Computed values

| Compound | Symmetry | Method | Result |
|---|---|---|---|
| LaZnSi | Cmcm | DFT-HSE06 | DOS near E_F (about ±0.4 eV) 0.510 states/eV per atom |
| ordered ZrW0.5Mo0.5Cr | C2/m | DFT-PBEsol | DOS near E_F (about ±0.4 eV) 0.723 states/eV per atom; mixing energy relative to Zr2WMo3 and Zr2WCr3 in the R-3m structure 9.193 meV per atom |